DFT results

| formula | space group | system | functional | substitution energy [eV] |
|---|---|---|---|---|
| Hf₂Ir₉Zr | P4/mmm | Ta incorporated on the Hf sublattice, sublattice concentration 1/4 | r2SCAN+D3(BJ)+SOC | 0.26 |